First-principles data

crystal, space group, system, functional, remark, result, expt.
rhombohedral ZrHfCN, R3m, -, r2SCAN meta-GGA, -, lattice parameter a 3.260 Å; lattice parameter c 16.02 Å, -
L12 Ir3Sc (111), Pm-3m, 4.5-Å-thick slab, r2SCAN meta-GGA, doubtful: it includes the strain energy of another functional's geometry, specific surface energy 2.12 J/m2, -
rhombohedral Al5P2As3, R3m, "neutral As-site vacancy (site 3 of 3), periodic cell with 40 atoms", DFT (PBE), "doubtful: the moment doesn't fit the electron count, so bands are partly filled on this k-mesh", cell spin magnetic moment 0.778 Bohr magnetons; maximum local spin moment 0.194 Bohr magnetons, -
Sn4S6TeSe, R3m, -, DFT (PBEsol), -, V/N 24.7 A^3/atom, -
SiGe5N8, Pm, "neutral N vacancy (site 6 of 8), 28-atom cell, from the pure elements", DFT (PBEsol), doubtful, ΔE_f 2.98 eV, -
Ru2ZnGe, P4/mmm, "(110) surface, 6.3 Å film", r2SCAN meta-GGA, -, mean NN distance 2.542 Å; film thickness (nucleus to nucleus) 4.410 Å; shortest interatomic distance 2.491 Å, -
rhombohedral VTaC2, R-3m, "Ti incorporated on the Ta sublattice, 1 of 7 replaced", DFT (PBE), doubtful: it includes the strain energy of another functional's geometry, ΔE_sub -0.82 eV, -
anatase-type zirconium oxide (110), -, 5.7-Å-thick slab, HSE06@PBE, -, computed band gap 5.80 eV, bulk ZrO2 (phase not stated): band gap = 5.8 eV